Simulation summary

Task: estimate the mBEEF result for a (110)-oriented surface of Ba$_2$SrSeO$_6$ (Fm$\bar{3}$m) (5.9 Å thick film) (remark: doubtful: it includes the strain energy of another functional's geometry).
Answer: specific surface energy 1.04 J/m2

Task: estimate the r2SCAN+SOC result for the (11-20) surface of La2IrAg (R-3m) (6.3 Å film) (remark: doubtful: the cells may differ in a second way, such as a distortion that only some of them made, so their differences needn't come from the stated change).
Answer: specific surface energy 0.99 J/m2